Computed values

compound  case  theory  remark  energy of the transition state with respect to the separated reactants [eV]
SiOCH, modeled as methylated amorphous SiO2 with 2.8 Si-CH3 and 1.4 OH per nm²  reaction [C4H12NSi]* + Ru(cymene)(chd) → [C4H12NSi]Ru(cymene)* + chd (Ru(cymene)(chd) = (1,3-cyclohexadiene)(p-cymene)ruthenium) at a full inhibitor layer of bis(dimethylamino)dimethylsilane (bound by SiMe2(NMe2)2 + H* → SiC4H12N* + C2H7N; 0.7 per nm²), surface cell area 1.45 nm²  r²SCAN+rVV10  not checked against measurements; from a constrained structure, not a true saddle; one patch of a glass that a learned potential made; the products lie above the transition state; the slab may have a lower form; the top may be a constrained point on the way into the layer  1.56